First-principles data

Formula	Space group	Theory	Result	experiment
Cs2BaNb2O7	C2/m	r2SCAN	O 2p electron count per atom (filled states) 5.0; VBM-referenced center of mass of the occupied O 2p partial DOS -1.96 eV	-
ringwoodite (Mg2SiO4)	-	r²SCAN shifted to the HSE06 gap	refractive index in the long-wavelength limit 1.67; high-frequency dielectric constant 2.78; real refractive index (589 nm) 1.68; νd 82; E_onset (direct absorption, α = 1/μm) 7.08 eV; theoretical absorption onset relative to the band gap 0.10 eV	Mg2SiO4 (forsterite): refractive index = 1.67 (at 589 nm, single value for birefringent crystal)
CaCrAmO4	P-1	r²SCAN+U	energy above hull (E_hull) 46 meV per atom; calculated density 7.57 g/cm³; E_form (SOC) -2.985 eV per atom	-
Ag5SiO4	Pnnm	r2SCAN	theoretical bandgap 0.84 eV	-